Within PBE, C1 Nb1 Ta1 (P-3m1, trigonal) is found to have a lowest zone-center optical phonon frequency (negative if imaginary) of 74.43 cm-1.